formula, space group, system, method, remark, result, experimental value
Sc4RhPd2Au, R-3m, -, r²SCAN, -, formation energy -0.95 eV per atom, -
ThSiSe, "I4/mmm, tetragonal", -, r²SCAN+rVV10, doubtful, density of states within about 0.4 eV of the Fermi level 0.161 states/eV per atom, -
SiSe₂ (silicon(IV) selenide), "Ibam, orthorhombic", "Sn_{Si} center, 10% Sn substitution", rVV10, doubtful: it relaxed to a cell whose proportions differ from the given one's by over 8%, computed widest gap near the Fermi level 1.136 eV; computed gap between filled and empty levels 1.136 eV, undoped SiSe2 (phase not stated): band gap = 2.4 eV
(101) AlFe₄Hf₅ surface, "P4/mmm, tetragonal", slab thickness = 12.2 Å, PBEsol, -, mean distance to the nearest neighbour 2.629 Å; distance between the film's outermost nuclei 11.32 Å; shortest distance between two atoms 2.434 Å, -